Simulation summary

formula	space group	theory	calculated lowest direct bandgap [eV]	measured
bismuth telluride (Bi₂Te₃)	Fdd2	HSE06 hybrid DFT	0.770	Bi2Te3 (R-3m): smallest direct gap = 0.18 eV